compound & space group & theory & result \\
\hline
orthorhombic Mo2Rh3Ir3 & Amm2 & r²SCAN & reflectivity (450 nm) 67 %; reflectivity (550 nm) 65 %; reflectivity (633 nm) 64 %; reflectivity (650 nm) 64 % \\
WP4 & C2/c & r²SCAN & density of states at the Fermi energy including spin-orbit interaction 0.08 per eV per atom; cohesive energy with SOC 4.51 eV atom⁻¹ \\
orthorhombic Rh3Si & Pnma & r²SCAN & real relative permittivity (n² − k²) at 633 nm -4.8; imaginary part of the dielectric function at 633 nm 30 \\
monoclinic ZrRhP & P2_1/m & r²SCAN & interband contribution to ε2 at 0.5 eV 26; interband contribution to ε2 at 0.75 eV 22; interband contribution to ε2 at 1 eV 20; interband contribution to ε2 at 1.25 eV 19; interband contribution to ε2 at 1.5 eV 20; interband contribution to ε2 at 2 eV 24 \\